{"compound": "VOCl", "system": "two-dimensional structure, +2.4% biaxial strain in its plane", "method": "LDA", "theoretical VBM–CBM gap [eV]": 0.0}